Computed values

DFT-LDA predicts that rhombohedral Sn2ZnMgO6 (#146) has a harmonic mean of the directional hole effective masses of 1.945 m_0.
SevenNet-l3i5 (machine-learned potential) predicts that cubic Ge2Si (#225) has a frequency of the lowest Γ-point optical mode (negative values denote imaginary frequencies) of 32.75 1/cm.
PBE+D3(BJ) gives rhombohedral ScBiSe2Te (#160) a frequency of the lowest Γ-point optical mode (negative values denote imaginary frequencies) of 51.55 1/cm.
DFT (PBEsol) predicts that InAl5N2As4 (Pmm2) has a DOS near EF (about ±0.4 eV) of 0.051 states/eV per atom.
r2SCAN meta-GGA gives rhombohedral Si2C3 (#160) (remark: doubtful) a DOS near EF (about ±0.2 eV) of 0.136 states/eV per atom.
DFT (PBE) predicts that tetragonal Sn5PbBa4O15 (#123) (+2.25% shear strain between [100] and [001]) has a CBM effective mass of 0.17 m_0.
MEAM (force field) predicts that tetragonal Co6FeMn (#123) has a cell volume per atom of 11 Å³/atom.
DFT (PBE) gives HfZrSi2O8 (I-4m2) (-2.4% uniaxial strain along [100]) (remark: doubtful) a CBM effective mass of 1.92 m_0.
BLYP+D3(BJ) predicts that Mg2CdZnTe4 (P3m1) has a calculated Eg of 1.3 eV.
DFT (PBEsol) gives monoclinic HfSi2N4 (#11) a calculated Eg of 2.2 eV.
DFT (PBE) predicts that monoclinic GeBiSbTe4 (#12) has a lattice parameter a of 26.93 Å, a b lattice parameter of 4.343 Å, a cell parameter along the c axis of 7.540 Å, a D_calc of 6.911 g cm⁻³, an average nearest-neighbor distance ⟨dNN⟩ of 2.990 Å and a conventional unit-cell parameter β of 95.29 deg.
HSE06@PBE gives CdZnCl4 (P2/m) a calculated Eg of 5.0 eV.
MACE-MPA-0 (machine-learned potential) gives tetragonal NiCuErSi2 (#119) a frequency of the lowest Γ-point optical mode (negative values denote imaginary frequencies) of 120.0 1/cm.
HSE06@PBE gives a 2D slab of PbSO4 (on the lattice of SnSO4) an electron affinity χ of 3.4 eV.
DFT-LDA gives GeSSe (P3m1) a cell volume per atom of 20 Å³/atom.
WC predicts that Na3AlCSe (Ima2) (+2% biaxial strain in the (001) plane) has a calculated minimum direct band gap of 0.873 eV.
DFT (PBE) gives orthorhombic GeZrO3 (#38) a harmonic mean of the directional hole effective masses of 0.869 m_0.
DFT (PBEsol) gives gamma′-Ni3Al (Pm-3m) a lattice parameter a of 3.519 Å, a D_calc of 7.739 g cm⁻³, an average nearest-neighbor distance ⟨dNN⟩ of 2.488 Å, a distance from nickel to the closest atom in its first coordination shell of 2.488 Å and a distance from nickel to the furthest atom in its first coordination sphere of 2.488 Å. As measured, it has a = 3.56 Å and a density of 7.5 g/cm³.
SevenNet-l3i5 (machine-learned potential) gives tetragonal Pb3Zr (#139) a frequency of the lowest Γ-point optical mode (negative values denote imaginary frequencies) of 15.00 1/cm.
MACE-MPA-0 (machine-learned potential) predicts that monoclinic Mo5Nb2Ti (#8) has a frequency of the lowest Γ-point optical mode (negative values denote imaginary frequencies) of 153.4 1/cm.
DFT (PBEsol) gives orthorhombic BeLi2SiO4 (#20) (-0.5% biaxial strain in the (001) plane) a calculated Eg of 5.7 eV.
DFT (PBEsol) predicts that hexagonal SnNb3 (#194) has a D_calc of 8.951 g cm⁻³, an average nearest-neighbor distance ⟨dNN⟩ of 2.843 Å, a lattice parameter a of 5.897 Å, a cell parameter along the c axis of 4.896 Å and a mean distance between the niobium site and the 12 closest atoms of 2.958 Å. Experimentally, SnNb3 (Cr3Si type, Pm-3n) has a density of 8.92 g/cm³ (from X-ray cell, X-ray density).
PET-MAD-S 1.6 (machine-learned potential) gives rhombohedral AlIn4P3Sb2 (#160) an elastic stiffness coefficient c44 of 24.42 GPa, a Voigt-Reuss-Hill Poisson ratio ν_VRH of 0.299, a HV (empirical estimate) of 3.926 GPa, a speed of sound (longitudinal, polycrystalline) of 4.313 km/s, a polycrystalline shear wave velocity of 2.309 km/s and a Debye characteristic temperature from elastic data of 252.8 K.
DFT (PBEsol) gives cubic In4ZnMgO8 (#216) a lattice parameter a of 8.944 Å, a D_calc of 6.285 g cm⁻³ and an average nearest-neighbor distance ⟨dNN⟩ of 2.070 Å.